CHGNet 0.3.0 (machine-learned potential) gives CoSb2-type IrN2 (ε_biax = +1.2% in the (010) plane) (remark: doubtful) a volume per atom of 9.4 Å^3/atom.